DFT results

crystal	space group	theory	average distance from the W site to its 6 nearest neighbors [Å]
W2Pt2S3Se5	Pm	r2SCAN+rVV10	2.563